Computed values

Compound	System	Method	Remark	Average length of the stretching bonds [Å]
SiO₂ (amorphous, surface OH: 4.1 nm⁻²)	band of the antisymmetric Mo-Cl stretch of Cl bonded to Mo (one mode per cell) at the reacting site before the step O-H* + (O)2MoCl3* → (O)3MoCl2* + HCl (earlier: MoCl5 binds at O-H and loses Cl as HCl, then the grafted group loses Cl as HCl to another O-H), 1.5 nm² per periodic cell	PBEsol	one small patch, and a learned potential made the glass	2.310